DFT results

gas-phase reaction H2O + Si(NH2)(OSiH3)3 → NH3 + Si(OH)(OSiH3)3, second reactant: a molecular model of an amino group on oxide; surface modeled: silicon oxynitride | transition-state theory with Eckart tunneling on PW6B95-D3(BJ)//ωB97X-D3(BJ) (remark: not checked against measurements) | log10 of the rate constant in cm³ molecule⁻¹ s⁻¹ (100 °C, high-pressure limit): -27.5 | log10 of the rate constant in cm³ molecule⁻¹ s⁻¹ (200 °C, high-pressure limit): -24.9 | log10 of the rate constant in cm³ molecule⁻¹ s⁻¹ (300 °C, high-pressure limit): -23.1 | log10 of the rate constant in cm³ molecule⁻¹ s⁻¹ (400 °C, high-pressure limit): -21.9
monoclinic Ga2O3, Os_Ga defect, in its lowest form at each charge | DD-r2SCAN (remark: the supercell may bias an open shell's anisotropy; not checked against measurements) | slope of the formation energy with tensile biaxial strain in the (001) plane (charge +2, Fermi level at the valence band top): -41 meV/% | slope of the formation energy with tensile strain under uniaxial stress along [100] (charge +2, Fermi level at the valence band top): 10 meV/%
gaseous SnCp, name: (cyclopentadienyl)tin | r2SCAN-D4//ωB97X-D3(BJ) (remark: not checked against measurements) | vertical ionization energy: 5.86 eV | adiabatic ionization energy: 5.21 eV | vertical electron affinity: 0.46 eV | adiabatic electron affinity (the anion is rearranged): 0.93 eV | anion vertical detachment energy (the anion is rearranged): 1.28 eV
gaseous Ir(OMe)2⁻, triplet, anion of: dimethoxoiridium | ωB97X-D3(BJ) | Hirshfeld charge on the Ir atom: -0.20 e | Hirshfeld charge on each methoxo ligand: -0.40 e | Hirshfeld spin population on the Ir atom: 1.67 | Hirshfeld spin population on each methoxo ligand: 0.17